## SiO$_2$(101) (α-cristobalite, 4.9 single silanols/nm²), band of the symmetric O-C stretch of CH bonded to two O (one mode per cell) at the reacting site after the step O-Ru(C5H5)* + HCOOH → O-Ru(O2CH)* + CpH (earlier: RuCp2 binds at O-H and loses Cp as CpH), supercell cross-section 1.6 nm²
r2SCAN+rVV10 results
remark: such values missed their lab check in r2SCAN+rVV10; the product may have lower forms
harmonic wavenumber: 1365 cm-1
harmonic wavenumber with D in place of H: 1328 cm-1

## Si(111), with one OH on each top Si atom, band of the Si-O stretch of O bonded to Mo and Si (mixed with the Mo-O stretch of O bonded to Mo and Si; motion of the slab's own bonds; one mode per cell) at the reacting site after the step O-H* + MoO2Cl2 → O-MoO2Cl* + HCl, 1.2 nm² cell
rev-vdW-DF2 results
remark: an idealized termination; the product may have lower forms
harmonic wavenumber: 484 cm-1

## a-Si$_3$N$_4$ surface model with NH$_2$ and NH terminations (areal densities of 4.3 and 4.3 nm⁻², respectively), band of the N-H stretch of hydrogen-bonded NH bonded to two Si (one mode per cell) at the reacting site before the step N-H* + Hf(NMe2)4 → N-Hf(NMe2)3* + HNMe2, supercell cross-section 1.2 nm²
r2SCAN+rVV10 results
remark: such values missed their lab check in r2SCAN+rVV10; one small patch, and a learned potential made the glass
harmonic wavenumber: 3440 cm-1
harmonic wavenumber with D in place of H: 2519 cm-1

## wurtzite GaN in P6$_3$mc, Mg incorporated on the Ga sublattice, charge -1, C3v symmetry, local vibrational mode: the 2nd highest of 2, in a phonon gap
HSE06 at r2SCAN's lattice results
remark: its lab check passed, but had no case like this
harmonic wavenumber: 366 cm-1